DFT results

At the WC level, the (100) ZrSi2-type HfGe2 surface (9.5-Å-thick slab) (remark: doubtful: the cell's symmetry or starting geometry may have kept it from a lower structure) shows an electron work function of 4.51 eV. At the HISS level, a (001) film of ZrGa2Al3 (~12 Å thick, indexed on the ordered crystal's axes) shows an electron work function of 4.10 eV. At the DFT-r2SCAN level, the (001) Au4Cu4Ge surface [I4/mmm] (3.8-Å-thick slab) shows an electron work function of 4.78 eV. According to EV93, the (110) Rh4Al surface [I4/m] (8.4-Å-thick slab) has an electron work function of 4.15 eV. At the DFT-PBEsol level, the (110) Sr2HgGe surface [Fm-3m] (8.2-Å-thick slab) shows an electron work function of 3.14 eV. According to DFT-HSE06, the (001) HfRhAl surface [Pnma] (11.2-Å-thick slab) has an electron work function of 3.85 eV. According to r2SCAN+SOC, the (110) Ir2ZnAl surface [Fm-3m] (8.5-Å-thick slab) has an electron work function of 4.97 eV. According to r2SCAN+rVV10, the (11-20) surface of NiBiTe [P3m1] (8.0 Å film) has an electron work function of 4.57 eV. At the DFT-PBEsol level, the (110) MnFe4Ni5 surface [P4/m] (11.7-Å-thick slab) shows an electron work function of 4.33 eV. According to DFT-PBEsol, the (0001) In surface [P63/m] (9.8-Å-thick slab) has an electron work function of 4.04 eV. In experiments on In (I4/mmm), the work function is 4.1 eV. According to DFT-HSE06, the (100) surface of FeCoZn [I4mm] (11.4 Å film) has an electron work function of 3.88 eV. At the MS-B86bl level, the (11-20) V3Mo2 surface [R-3m] (6.3-Å-thick slab) shows an electron work function of 4.62 eV. According to DFT-r2SCAN, the (110) Sc8PdCu2 surface [C2/m] (8.9-Å-thick slab) has an electron work function of 3.08 eV. According to WC, the (010) surface of Sc2WBiO8 [Cmmm] (6.9 Å film) has an electron work function of 6.18 eV. At the DFT-r2SCAN level, the (11-20) Li2UN2 surface [P-3m1] (6.9-Å-thick slab) shows an electron work function of 2.45 eV. According to DFT-PBEsol, the (11-20) surface of NiAuAgIn2 [P3m1] (4.4 Å film) has an electron work function of 4.45 eV. At the DFT (LDA) level, a P dopant on a Se site (3-fold site) in a sheet of PtTa2S2Se4 (25% P doping) (remark: doubtful) shows an electron work function of 5.73 eV. According to DFT-HSE06, a (001) film of Cr2ZrS4 (~11 Å thick, indexed on the ordered crystal's axes) has an electron work function of 4.63 eV. According to DFT-r2SCAN, the (001) surface of ScZnIn2 [Cmcm] (7.4 Å film) has an electron work function of 3.96 eV. According to DFT-HSE06, the (010) BaIn2Ga surface [Amm2] (5.0-Å-thick slab) has an electron work function of 3.32 eV. At the DFT-r2SCAN level, the (111) Hf6Al2N surface [Fm-3m] (15.0-Å-thick slab) shows an electron work function of 4.26 eV. At the DFT-r2SCAN level, a (001) film of CsBH4 (about 14 Å thick (on the ordered crystal's own axes), with Br for the outermost H) shows an electron work function of 2.15 eV. According to HISS, a (10-10) film of MgZrAl (about 14 Å thick (on the ordered crystal's own axes)) has an electron work function of 4.03 eV. According to DFT-HSE06, a (001) film of TaRh (approximately 11 Å in thickness, {0001}-oriented in the parent hexagonal frame, copper in place of the outermost rhodium) has an electron work function of 4.49 eV.